DFT results

In experiments on unstrained Nb2O5 (phase not stated), the density is 4.55 g/cm³.
Task: estimate the PBEsol result for R-niobium(V) oxide (C2/m, no. 12) (+0.5% strain applied along the [010] axis).
Answer: lattice constant a 12.83 Å, length of lattice vector b 3.842 Å, c lattice constant 3.956 Å, mass per unit volume 4.525 g cm⁻³, ⟨dNN⟩ 1.862 Å and minimum distance from Nb to its nearest neighbors 1.786 Å

Q: What does PBEsol give for CrTaN2 (P-6m2, no. 187) (with the lattice vectors of TaVN2)?
A: The magnetic moment is 0.19 Bohr magnetons per atom.